Calculated properties

Compound, Space group, Case, Theory, Remark, Result
matlockite-type PbFI, -, -, r2SCAN+rVV10, -, computed band-gap energy 2.12 eV
RuRhAl12, Amm2, "neutral Rh-on-Ru antisite, 56-atom cell, from the pure elements", r2SCAN+SOC, doubtful: it includes the strain energy of another functional's geometry, ΔEf 0.01 eV